* Ra₂NdFeO₅ (P2₁/c): r²SCAN+U volume 18.3 Å³/atom
* CsCuVF6 (C2/c): r²SCAN+U volume 15.6 Å³/atom